Computed values

hydroxylated monoclinic ZrO2(-111) surface (4.5 bridging OH/nm²), F atom (bonded to Si, and to Zr of the surface; one of 2 alike) of intact adsorbed SiF4, surface coverage 0.75 nm⁻²
functional: PBEsol ΔSCF on r2SCAN+rVV10 geometries
remark: not checked against measurements; a bond of the surface opens
F 1s core-level shift (CLS) from the line of F bound to Si in gas-phase SiF4: -4.40 eV

interstitial hydrogen near the interface of a HfO2/SiO2 stack on Si0.75Ge0.25(001) strained to the Si lattice, 0.6 Å into the Si0.75Ge0.25 from interface 1, the upper (001) face of Si0.75Ge0.25 against SiO2, bonded to 2 Si at charge +1, bonded to 1 Si at charge -1
functional: r2SCAN
remark: one site in one model; its rebonding leaves an atom further out short of a bond; the same calculation in HSE06 missed its lab check
energy of the +1/-1 transition level relative to the valence-band edge of Si0.75Ge0.25: 0.26 eV

Zr adatom on a freestanding 2H-MoSe2 monolayer
functional: HSE06
remark: the same atoms are lower as another defect; such values missed their lab check
donor level (0/+1) above E_v: 1.18 eV
donor level (0/+1) below E_c: 0.79 eV
vacuum-referenced (+1/0) charge transition level: -4.54 eV
acceptor level (-1/0) above E_v: 2.02 eV
acceptor level (-1/0) below E_c: -0.04 eV
vacuum-referenced (0/-1) charge transition level: -3.70 eV

amorphous indium-zinc oxide (2:1 In:Zn), O atom (bonded to 3 In and 1 Zn at 2.05 to 2.18 Å), sample 8, generated by quenching, no defect introduced
functional: r2SCAN with semicore states
remark: such values missed their lab check; a learned potential made the glass
electric quadrupole coupling constant C_Q of the O-17 nucleus: -1.13 MHz

fluorinated m-ZrO2(-111) with 18.0 F/nm², reaction Zr* + 4 F* + Sn(acac)2(g) → Zr vacancy + ZrF3(acac)(g) + SnF(acac)(g) at a top Zr atom (originally bonded to 6 F; already out on the surface, 6.4 Å from its lattice site), reconstructed surface, 1.33 nm² cell
functional: ωB97M-V//r2SCAN+rVV10
remark: r2SCAN+rVV10 missed its lab check on which materials etch; the surface has many rebuilt forms, and lower ones may exist; the surface is metastable, as it has a lower form
overall reaction energy per atom removed: 2.09 eV

4H-carborundum, point defect Tc_{Si}, 4H polytype, charge 0, spin 1/2, on the quasi-cubic site of Si, about C1 symmetry, nucleus: Tc with 4 C at 1.97 to 2.04 Å, part of the defect and with the most spin
functional: r2SCAN on HSE06 geometries
spin density integrated over the atom's Voronoi cell: 0.797 electrons

fluorite calcium difluoride, silver interstitial migration, path: the lowest for long-range travel, charge 0
functional: r2SCAN
remark: the supercell may bias an open shell's anisotropy; it may have changed its form; not checked against measurements
activation energy for migration in the most favorable orientation, (001) biaxial strain of +2%: 0.930 eV

N in-diffusion at Si-terminated tetragonal MoSi2(112), 1.2 × 10¹⁴ N atoms/cm², migration from the most favorable site no deeper than 2.15 Å to the most favorable one 2.15–4.3 Å deep
functional: RPBE on rescaled rev-vdW-DF2 geometries
remark: not checked against measurements; not the effective barrier, as the route passes a lower minimum that would trap the atom
energy of the saddle point relative to the starting site, without zero-point energy: 1.29 eV

bare Ge(111)-(2×2) surface with adatoms, reaction H2S(g) → SH* + H* (dissociative adsorption; SH goes to the Ge adatom and H to the Ge rest atom) at an adatom and the nearest rest atom (bare Ge and bare Ge), slab model with a 1.66 nm² lateral cell
functional: r2SCAN+rVV10
d(S–Ge) at the TS (bond formed): 2.57 Å
d(H–Ge) at the TS (bond formed): 1.91 Å
transition-state interatomic distance of the S–H bond broken in the reaction: 1.59 Å
lower bound on the size of the imaginary frequency along the reaction coordinate at the TS: 371 cm-1

a shorted capacitor of tetragonal (P4mm) PbZr0.5Ti0.5O3 (001) between VN(001) electrodes, 17 cation planes thick, ending in PbO, ordered alloy, rock-salt VN strained to fit the film, abrupt single-domain model
functional: RPBE on r2SCAN+rVV10 geometries
remark: the same calculation in HSE06 missed its lab check; carriers spilled into the film in r2SCAN+rVV10, so barriers and fields reflect a pinned band edge, not the interface
electron SBH at the interface on the tail side of the polarization vector: -0.13 eV
electron barrier height for polarization directed toward the interface: 0.43 eV
E_F − E_V at the interface that the polarisation points away from: 2.61 eV
φ_Bp at the interface where P points from the film into the electrode: 2.05 eV

hexagonal La2O3 (space group P-3m1), F on O's site next to Si on La's site, charge +1, spin 1/2, on the O site with 6 La at a mean 2.73 Å, about C1 symmetry, nucleus: La with 7 O at 2.33 to 2.77 Å, 6.69 Å from the atom with the most spin
functional: HSE06
remark: hardly checked against measurements for such a metal; this charge is never the stable one; the cell is far too small for this state; the orbital term is left out, and may be large; the isotropic part lacks core polarization
¹³⁹La A-tensor principal component (smallest in magnitude): 23.8 MHz
intermediate-magnitude principal value of the ¹³⁹La hyperfine tensor: 24.8 MHz
¹³⁹La A-tensor principal component (largest in magnitude): 25.1 MHz

bare, unpassivated (-111) surface of the monoclinic polymorph of HfO2, Si atom (bonded to 2 H and N, and to O of the surface) of intact adsorbed trisilylamine, surface coverage 0.76 nm⁻²
functional: r2SCAN ΔSCF on r2SCAN+rVV10 geometries
remark: not checked against measurements; at best metastable, as a reacted form is lower
Si 2p3/2 XPS chemical shift vs. the Si atom bonded to 3 H and N in the free SiH3(NSi2H6) molecule: -1.05 eV
initial-state Si 2p3/2 core-level binding-energy shift (reference: Si bonded to 3 H and N in gaseous SiH3(NSi2H6)): 0.46 eV
relaxation part of the Si 2p3/2 core-level binding-energy shift relative to Si with 3 H and N neighbors in isolated gas-phase SiH3(NSi2H6): -1.51 eV

bixbyite indium sesquioxide (space group #206), nearest-neighbor C_{O}–H_{i} pair, charge 0, spin 1/2, about C1 symmetry, nucleus: O with 4 In at 2.15 to 2.24 Å, 2.94 Å from the atom with the most spin
functional: DD-PBE0 on HSE06 geometries
remark: this charge is never the stable one
¹⁷O A_iso: -38.0 MHz
anisotropic ¹⁷O hyperfine coupling constant b (A∥ = a + 2b): -14.7 MHz
nuclear quadrupole coupling constant of ¹⁷O: -1.27 MHz
spin density integrated over the atom's Voronoi cell: 0.088 electrons

α-quartz SiO2(10-10) covered with vicinal silanols at a density of 7.6 nm⁻², band of the Si-O stretch of O bonded to Hf and Si (mixed with the bend of OH bonded to Hf and Si; one mode per cell) at the reacting site after the step O-H* + HfCl4 → O-HfCl3* + HCl, computational cell 1.3 nm² in area
functional: r2SCAN+rVV10
remark: not checked against measurements; the product may have lower forms
per-cell infrared absorption intensity for light polarized normal to the surface: 74 km/mol

second intermediate in the aqueous cleavage of the Si-N bond of Si(NHSiH3)2(OH)-NHSiH3 (a cluster model of silicon nitride) by HF with HCl, 3 further explicit waters, etchant at 1 mol/L, its parts already together, associative path; at this point: adduct
functional: B3LYP-D4/C-PCM
angle between the newly bound group and the leaving group at the reaction center: 176 deg

reaction Ni(CH2CHCH2)(Cp)* → Ni(CH2CHCH)(Cp)* + H* on Si-terminated NiSi2(111) precovered with 7.8 Cl per nm², slab area 1.15 × 10⁻¹⁴ cm² per cell
functional: RPBE//rev-vdW-DF2
remark: the surface itself rearranges; the layer rearranges into a higher form than its reference, and a lower one may exist
forward activation barrier from the adsorbed reactant: 3.32 eV
transition-state energy referenced to the vapour-phase reactant: 3.30 eV

GaN/Si3N4 heterostructure formed on the polar surfaces of GaN, N atom (bonded to 4 Ga at 1.90 to 2.01 Å; 2.3 Å from the defect's centre; 6.0 Å into the GaN from the interface at the N face (000-1) of GaN) at interstitial H (charge -1; 4.6 Å into the GaN from the interface at the N face (000-1) of GaN) in a stack
functional: PBEsol ΔSCF on HSE06 geometries
remark: atoms' shifts narrowly missed their lab check; one small model of the interface
ΔE_B(N 1s) with respect to the mean E_B inside the GaN without the defect: -0.60 eV
initial-state contribution to the N 1s core-level shift relative to the mean line position inside defect-free GaN: -0.57 eV
core-hole relaxation part of the N 1s chemical shift with respect to the mean line inside the defect-free GaN: -0.03 eV

reaction SiF3-SiH(SiH3)2 + OH⁻ (Si-Si cleavage, aqueous, Si cluster model), 3 additional explicit water molecules, 1 M etchant, associative mechanism
functional: ωB97M-V/SMD//B3LYP-D4
remark: this method missed its lab check
relative free energy ΔG of the adduct IM1 at 25 °C (separated reactants taken as zero): -75.8 kJ mol⁻¹
Gibbs free energy ΔG at 25 °C of the second transition state, in which the Si–Si bond breaks, referenced to infinitely separated reactants: -24.8 kJ mol⁻¹
ΔG(IM2) relative to isolated reactants (bond cleaved, new group on central atom, T = 25 °C): -40.1 kJ mol⁻¹
ΔG(INT3) vs. separated reactants (bond broken, new group on the center, 25 °C): -22.5 kJ mol⁻¹
ΔG of the product complex vs. separated reactants (25 °C): -173.9 kJ mol⁻¹

Ru(0001) surface with a (2×2) overlayer of O in hcp hollows at 0.25 ML coverage, band of the symmetric C-H stretch of CH3 bonded to Pt (3 modes per cell) at the reacting site after the step Pt(MeCp)Me3 → C9H15Pt* + H* (Pt(MeCp)Me3 dissociates at a C-H bond of the ring's methyl), computational cell 1.0 nm² in area
functional: PBEsol
remark: such values missed their lab check in r2SCAN+rVV10; the product may have lower forms
harmonic vibrational frequency (intensity-weighted average): 2948 cm-1

Zn-Zr co-doped wurtzite GaN with 16.7% Zn and 16.7% Zr on the cation sites, (0001)-oriented film at 0% biaxial strain, single Ga32Zn8Zr8N48 special quasirandom structure, lowest unconstrained polarization-switching path found for 48 formula units
functional: HSE06 on r2SCAN+rVV10 geometries
theoretical E_g (at the transition state): 2.60 eV

the reaction H2O* → OH* + H* on Mo(321) precovered with 7.2 Br per nm², 1.11 nm² cell
functional: optB88-vdW//rev-vdW-DF2
remark: the same calculation in rev-vdW-DF2 missed its lab check on clean surfaces' barriers; any barrier to entering the layer is left out
transition-state energy referenced to the vapour-phase reactant: -0.15 eV

amorphous In-Ga-Zn oxide (In:Ga:Zn = 3:1:1), Ga atom (bonded to 4 O; 3.47 Å from the defect) at an O vacancy with one H 2.2 Å away (charge -1; as H on metal; the missing O was bonded to 4 In; the metals nearest to the vacant site are In at 1.8 Å, In at 2.0 Å, In at 2.4 Å, In at 2.6 Å and In at 3.7 Å)
functional: LAK on r2SCAN geometries
remark: such values missed their lab check; a learned potential made the glass; it may ionize in a larger cell; metals trap two of the electrons, and in HSE06 such forms are almost never as stable as charge +1
⁷¹Ga quadrupole coupling constant (C_Q): 12.3 MHz

Si substituting for Al at the Σ5 (310)[001] symmetric tilt grain boundary in θ-CuAl2, 1.1 solute atoms/nm²
functional: PBEsol
remark: not checked against measurements; may include another fault beside the boundary
ΔE_seg, most stable site, referenced to the like site in bulk CuAl2 (negative for binding): -0.21 eV

hexagonal tantalum disilicide (space group #180), vacancy-assisted lanthanum migration, substitutional on the Si site, paired with V_Si
functional: RPBE on r2SCAN geometries
remark: not checked against measurements
E_b(solute–vacancy), with E_b > 0 for attraction: 2.81 eV